crystal & case & method & remark & result \\
\hline
adsorbate-free c(4×4)β GaAs(001) & reaction Al(CH3)3(g) → Al(CH3)2* + CH3* (dissociative adsorption) at the two atoms of one dimer (bare As and bare As), the dimer is the middle one of its block, 1.28 nm² cell & r2SCAN+rVV10 & not checked against measurements & E$_{ads}$ before reaction (negative = bound) -0.64 eV; overall reaction energy, from the separated reactants to the product -1.13 eV \\
ScBr adsorbed on the Al/Sc-terminated Al$_{3}$Sc(111) surface & - & optB88-vdW//rev-vdW-DF2 & the same calculation in rev-vdW-DF2 missed its lab check & formation energy relative to Sc(s), HBr(g) and H$_{2}$(g) -2.43 eV \\
InGaZnO$_{4}$ (amorphous, low density, 5.53 g/cm³) & Ga atom (bonded to 4 O at 1.80 to 1.88 Å), defect-free, quenched sample 1 & LAK on r2SCAN geometries & such values missed their lab check; a learned potential made the glass & ⁷¹Ga QCC (C_Q) -10.4 MHz \\
amorphous SiO2 of ordinary density, built by bond switching & - & HSE06 on r2SCAN+rVV10 cells & the glass is a bond-switching model & theoretical electronic gap with band tails included 7.55 eV \\